First-principles data

| crystal | symmetry | functional | energy above competing phases [meV/atom] | states at Fermi level [per eV per atom] |
|---|---|---|---|---|
| Li3MgNi4O8 | No. 166 | r²SCAN | 26 | 0.11 |